Simulation summary

Sc2SnS4 (R-3m) by M08-SO (remark: doubtful: the k-points may have missed a band edge, or a crossing of bands) -> calculated band gap 1.92 eV
Hf₂ZrTe₅Se (#8) by r2SCAN+D3(BJ) -> mass density 7.148 g/cm³, average nearest-neighbour interatomic distance 2.809 Å, unit cell dimension a 15.04 Å, unit-cell edge length b 3.938 Å, c 9.583 Å, lattice parameter β (conventional cell) 107.5 °
KRbSe (#216) by BEEF-vdW -> VRH Poisson's ratio 0.288, longitudinal sound velocity vl (polycrystalline) 2.997 km/s, aggregate shear-wave velocity VS 1.635 km/s, θD from the mean sound velocity 154.9 K
Au₄Pd₃ (#139) by HSE06 hybrid DFT -> calculated band gap 0.00 eV
CdCo₃O₄ (#160) by DFT (PBEsol) (remark: not the ground state) -> magnetic moment per atom 1.07 μB/atom
Cu₂In (#63) by r2SCAN meta-GGA (remark: without LO-TO splitting) -> highest phonon wavenumber at q = 0 (without LO–TO splitting) 215 cm⁻¹
LaFe₂In₂B (#123) by r2SCAN meta-GGA -> mean density of states in a window of roughly ±0.2 eV centred on EF 0.591 states/eV per atom
Y5LaN6 (C2/m) by PET-MAD-S 1.6 (machine-learned potential) -> bulk modulus K 143 GPa
TaTiC (Pmmn) by r2SCAN meta-GGA -> volume per atom 13.4 Å³ per atom
Mg₂TiGeSe₆ (#146) by DFT (PBEsol) -> mean density of states in a window of roughly ±0.2 eV centred on EF 0.145 states/eV per atom, shear modulus (VRH average) 19.19 GPa, aggregate Young's modulus Y (VRH) 52.25 GPa, elastic stiffness constant C11 94.11 GPa, elastic stiffness constant C12 63.30 GPa, elastic stiffness constant C13 41.93 GPa
NaClF₂ (#12) by RPA@r2SCAN (remark: doubtful: it includes the strain energy of another functional's geometry) -> E_form -1.70 eV/atom
Hf₂Ta₂CN₂ (#44) by HSE06 hybrid DFT -> softest optical mode frequency at q = 0 (negative if unstable) 119.7 cm⁻¹